Simulation summary

## LiAuP2 in C2/m
PBEsol results
lowest zone-center optical phonon frequency (negative if imaginary): 97.34 1/cm

## Ta2W3Mo2 in R-3m
LDA results
E_form: -0.13 eV/atom

## F (elemental fluorine) in R-3m
LDA results
computed minimum vertical band gap: 2.385 eV

## ZnTlInSnP4 in I-4
HSE06 results
E_form: -0.17 eV/atom